Computed values

crystal & case & theory & remark & adsorption energy before reaction (negative if bound) [eV] & reaction energy from separated reactants to product [eV] \\
\hline
clean Si(001)-2×1 with rebonded SB steps & reaction SiH2Cl2(g) → SiHCl2* + H* (dissociative adsorption) at the two atoms of the upper terrace's last dimer (bare Si and bare Si), 4.73 nm² cell & r2SCAN+rVV10 & not checked against measurements; the steps were kept buckled, though a level form with spins is lower in some methods & -0.50 & -2.22 \\